Formula & Case & Theory & Remark & Size of the vacuum-level shift from one face to the other [eV] \\
\hline
free-standing Hf0.5Zr0.5O2 slab (parent phase: polar orthorhombic Pca21, orientation: (110), cation layers: 8) & polarization along the c axis, alternating Hf/Zr layers, coverage of 5 H2O per 37 Å² on each surface & r²SCAN on r²SCAN+rVV10 geometries & not checked against measurements; some molecules are loosely bound and turn easily; sensitive to the arrangement of H & 0.00 \\
a free-standing (110) film of 8 cation layers cut from monoclinic (P21/c) ZrO2 & with 1 × (O replaced by NH) on each face per 39 Å² cell & LDA on r²SCAN+rVV10 geometries & not checked against measurements; sensitive to the arrangement of H & 0.00 \\
a free-standing (100) film of 6 cation layers cut from polar orthorhombic (Pca21) HfO2 & polar axis c, with 1 NH3 taken up on each face per 25 Å² cell & PBEsol on r²SCAN+rVV10 geometries & not checked against measurements; sensitive to the arrangement of H & 1.17 \\